Calculations on a Si dangling bond (backed by three Si, a centre of the Pb family) near the interface of SiO<sub>2</sub>/Si(001) interface (model 2) (1.2 Å into the Si from interface 2, total charge 0, reaction: Si-H + HF → Si-F + H2) with HISS (remark: one path at one site in one model; not checked against measurements) yield an energy of the initial state with respect to a lone neutral passivated site and a free HF molecule of 0.07 eV and an E(separated products) − E(separated reactants) of -0.62 eV.